Computed values

Task: estimate the r²SCAN+U result for garnet-type Li$_3$Lu$_3$Mo$_2$O$_{12}$.
Answer: modulus of rigidity 79 GPa and elastic modulus (E) 201 GPa

Task: estimate the r²SCAN result for Be3GePN5 (P1).
Answer: modulus of rigidity 175 GPa and elastic modulus (E) 416 GPa